Computed values

PET-OMat-S (machine-learned potential) run on ordered Zr0.75Ti0.25N (space group Cmmm), neutral H interstitial defect (H_i), pure-element reservoirs, 32-atom supercell finished: defect formation enthalpy ΔHf = 1.4 eV
DFT-PBEsol run on Ga3P2As (space group C2/m), neutral Ga vacancy (V_Ga) (next to 1 Ga and 3 P), pure-element reservoirs, 36-atom supercell finished: defect formation enthalpy ΔHf = 2.9 eV
DFT-HSE06 run on Y2ZrPd9 (space group P4/mmm), neutral H interstitial defect (H_i), pure-element reservoirs, 24-atom supercell (remark: doubtful: it includes the strain energy of another functional's geometry) finished: defect formation enthalpy ΔHf = -0.3 eV
optB88-vdW run on TaMoS2Se2 (space group P3m1), neutral Mo antisite on the Se site (Mo_Se) (site 1 of 4), pure-element reservoirs, 36-atom supercell (remark: doubtful: it includes the strain energy of another functional's geometry) finished: defect formation enthalpy ΔHf = 4.2 eV